Simulation summary

| Compound | Symmetry | Case | Theory | Remark | Result |
|---|---|---|---|---|---|
| tetragonal Ca5Mg | P4/mmm, no. 123 | - | revTPSS | - | density of electronic states g(E) within roughly 0.4 eV on either side of the Fermi level 1.073 states/eV per atom |
| trigonal ZrMo3Se2Te6 | P3m1, no. 156 | - | rVV10 | - | density of electronic states g(E) within roughly 0.4 eV on either side of the Fermi level 0.330 states/eV per atom; Hill shear modulus 16.53 GPa; Young's modulus E in the Hill approximation 43.29 GPa; single-crystal elastic constant C11 82.13 GPa; single-crystal elastic constant C12 42.27 GPa; single-crystal elastic constant C13 16.03 GPa |
| orthorhombic Ag2PbSe2Te | Cmc2_1, no. 36 | at the lattice parameters of Ag2SnSe2Te | r²SCAN | - | density of electronic states g(E) within roughly 0.4 eV on either side of the Fermi level 0.347 states/eV per atom |
| W4Si3Ge5 | Imm2 | at 10 GPa | GGA-PBEsol | - | density of electronic states g(E) within roughly 0.4 eV on either side of the Fermi level 0.197 states/eV per atom |
| Co2RhNi3Sc6 | Immm | - | HSE | - | density of electronic states g(E) within roughly 0.4 eV on either side of the Fermi level 0.496 states/eV per atom |
| monoclinic Cu3AgBr4Cl4 | C2/m, no. 12 | - | LDA | - | density of electronic states g(E) within roughly 0.4 eV on either side of the Fermi level 0.942 states/eV per atom; highest spin moment of any atom 0.001 Bohr magnetons |
| monoclinic Pd3Ag2AuO6 | P2/m, no. 10 | - | r²SCAN | - | density of electronic states g(E) within roughly 0.4 eV on either side of the Fermi level 0.332 states/eV per atom |
| monoclinic Al2In2PAs3 | C2/m, no. 12 | - | AM05 | - | density of electronic states g(E) within roughly 0.4 eV on either side of the Fermi level 0.430 states/eV per atom |
| tetragonal MnReRh4Al6 | I4/mmm, no. 139 | - | GGA-PBEsol | - | density of electronic states g(E) within roughly 0.4 eV on either side of the Fermi level 0.387 states/eV per atom; near-EF spin polarization -32.16 %; Hill shear modulus 106.3 GPa; Young's modulus E in the Hill approximation 270.9 GPa; Γ-point frequency of the computational cell's topmost phonon branch 404.4 cm^-1; highest spin moment of any atom 2.646 Bohr magnetons |
| orthorhombic ZrRh2Ga | Immm, no. 71 | - | SG4 | - | density of electronic states g(E) within roughly 0.4 eV on either side of the Fermi level 0.311 states/eV per atom |
| monoclinic Mn6Bi3SeS2 | C2/m, no. 12 | - | r²SCAN | - | density of electronic states g(E) within roughly 0.4 eV on either side of the Fermi level 0.297 states/eV per atom; near-EF spin polarization -1.03 %; Γ-point frequency of the computational cell's topmost phonon branch 220.9 cm^-1; highest spin moment of any atom 4.386 Bohr magnetons; mixing enthalpy with respect to R-3m Mn2BiS and R-3m Mn2BiSe 2.618 meV/atom |
| orthorhombic MnAlIn | Imma, no. 74 | - | r²SCAN | not the ground state | density of electronic states g(E) within roughly 0.4 eV on either side of the Fermi level 0.500 states/eV per atom; near-EF spin polarization -19.77 %; Γ-point frequency of the computational cell's topmost phonon branch 301.0 cm^-1; highest spin moment of any atom 3.315 Bohr magnetons; mixing enthalpy with respect to P4/mmm MnAl2 and P4/mmm MnIn2 83.97 meV/atom |
| orthorhombic Ti4Cd | Fmmm, no. 69 | - | r2SCAN+SOC | - | density of electronic states g(E) within roughly 0.4 eV on either side of the Fermi level 1.090 states/eV per atom |
| rhombohedral Ta2WB6 | R-3m, no. 166 | - | r2SCAN+rVV10 | - | density of electronic states g(E) within roughly 0.4 eV on either side of the Fermi level 0.341 states/eV per atom |
| tetragonal Sr4NiPtZn2N2 | I4/mmm, no. 139 | - | GGA-PBEsol | - | density of electronic states g(E) within roughly 0.4 eV on either side of the Fermi level 0.642 states/eV per atom; Hill shear modulus 32.49 GPa; Young's modulus E in the Hill approximation 83.58 GPa; Γ-point frequency of the computational cell's topmost phonon branch 855.4 cm^-1; mixing enthalpy with respect to P4/mmm Sr2NiZnN and P4/mmm Sr2PtZnN -8.550 meV/atom; Poisson's ratio (Voigt–Reuss–Hill average) 0.286 |
| NbAu2Ga | Cmmm | - | r2SCAN+SOC | - | density of electronic states g(E) within roughly 0.4 eV on either side of the Fermi level 0.501 states/eV per atom |